* Mo(110)-(2×1) with 0.5 ML of O in threefold hollow sites, surface Mo atom (bonded to H, O and 10 Mo; 1.2 Å below the adsorbate-free surface's top heavy atom) beside reacted imidazole (split into C3H3N2 (on Mo) and H (on Mo)), adsorbed at an areal density of 0.89/nm²: r2SCAN+rVV10 (remark: other products may be lower) Mo–H bond length 1.98 Å, Mo–O bond length 2.04 Å, shortest Mo-Mo bond distance 2.60 Å, d_max(Mo–Mo) 3.22 Å
* OH-terminated α-cristobalite SiO2(101) bearing 4.9 single Si–OH groups per square nanometer, Mo atom (in Cl3HMo; bonded to H and 3 Cl, and to O of the surface) of the adsorbed product of the step O-MoCl4* + AlHMe2 → O-MoHCl3* + AlMe2Cl (earlier: MoCl5 binds at O-H and loses Cl as HCl), adsorbed at an areal density of 0.61/nm²: r2SCAN+rVV10 (remark: the product may have lower forms) Mo–H bond length 1.67 Å, minimum bond distance r_min(Mo–Cl) 2.26 Å, longest Mo–Cl bond 2.34 Å, d(Mo–O_surf) 1.79 Å, height above the topmost non-hydrogen atom of the adsorbate-free surface 1.4 Å